Simulation summary

[rVV10] GeSb2S4 (No. 160), Ge_Sb⁰ center (site 1 of 2), supercell of 28 atoms: computed widest gap near the Fermi level = 0.236 eV, computed gap between filled and empty levels = 0.000 eV
[PBE0] In6Ga2Se5S3 (No. 6), Br_Se center (site 1 of 5), 20% Br-doped: computed widest gap near the Fermi level = 0.657 eV, computed gap between filled and empty levels = 0.000 eV
[HSE06] BiSbS3, neutral Sb-on-S antisite (next to 1 Bi and 2 Sb) in a sheet, 20-atom cell: computed widest gap near the Fermi level = 0.941 eV, computed gap between filled and empty levels = 0.219 eV, net spin moment of the cell = 1 μB, largest spin moment on one atom = 0.179 μB
[HSE06] KNaTa2O6 (P4/mmm): computed widest gap near the Fermi level = 3.661 eV, computed gap between filled and empty levels = 3.661 eV
[GFN1-xTB (tight binding)] GeSi5N8 (Pm), neutral Si interstitial, 28-atom cell (remark: doubtful): computed widest gap near the Fermi level = 1.394 eV
[PBE+D3(BJ)] LiBiCl2Br2 (Cmmm), neutral Li vacancy, 24-atom cell (remark: doubtful: the moment doesn't fit the electron count, so bands are partly filled on this k-mesh): computed widest gap near the Fermi level = 2.539 eV, computed gap between filled and empty levels = 0.000 eV
[mBJ] HfPtS2Se2 (No. 6): computed widest gap near the Fermi level = 1.068 eV, computed gap between filled and empty levels = 1.068 eV
[r2SCAN] Al2PSb (No. 156), S_P center, site fraction 1/9: computed widest gap near the Fermi level = 0.390 eV, computed gap between filled and empty levels = 0.000 eV
[rev-vdW-DF2] Hf2TiS6 (No. 12), Ti_Hf⁰ center, supercell of 27 atoms: computed widest gap near the Fermi level = 0.334 eV, computed gap between filled and empty levels = 0.334 eV
[r2SCAN+D3(BJ)] Al8Se5S3 (No. 156), Zn_Al center (site 5 of 8), site fraction 1/24: computed widest gap near the Fermi level = 0.929 eV, computed gap between filled and empty levels = 0.000 eV
[PBEsol] CdZnTe2 (No. 160): computed widest gap near the Fermi level = 0.743 eV, computed gap between filled and empty levels = 0.743 eV
[PBE0@PBE] Sn2GeSiO8 (No. 35), V_O⁰ center (site 2 of 4), supercell of 24 atoms: computed widest gap near the Fermi level = 3.243 eV, computed gap between filled and empty levels = 3.243 eV